WMoSe4 (P-6m2), +1.5% biaxial strain in the (0001) plane, other dimensions held / PET-OMat-S+D3(BJ) (machine-learned potential) / minimum optical phonon frequency ω_min at the Γ point (imaginary modes negative) 22.05 cm⁻¹
Pb2AlNbO6 (P4/mmm), +1.5% biaxial strain in the (001) plane, other dimensions held / PET-OMAD-S+D3(BJ) (machine-learned potential) / strain energy per atom 7.100 meV/atom / mean in-plane stress σ∥ (positive = tensile) 6.117 GPa
NaSbTe2 (R-3m) / BLYP / formation enthalpy -0.52 eV atom⁻¹
FeNi2O3 (P-3m1), +0.8% biaxial strain in the (10-10) plane / r²SCAN+rVV10 (remark: not the ground state) / net magnetic moment μ 1.33 μB per atom
SnHfO4 (#31) / MACE-MPA-0 (machine-learned potential) / formation enthalpy -2.76 eV atom⁻¹
Ga2SbAs (P3m1) / PET-OMAD-S (machine-learned potential) / formation enthalpy -0.19 eV atom⁻¹
GeSi7C8 (#160), uniaxially strained by -1% along [0001] / PBE / calculated direct gap Eg,dir 3.002 eV
Ba3Si6N4O9 (P3), -3% biaxial strain in the (0001) plane / PBEsol / unit-cell parameter a 7.057 Å / cell length c 6.966 Å / mass density 4.314 g/cc / mean nearest-neighbour (NN) spacing 1.784 Å / shortest Ba–neighbor distance in the first coordination shell 2.596 Å / distance from barium to the furthest atom in its first coordination sphere 3.215 Å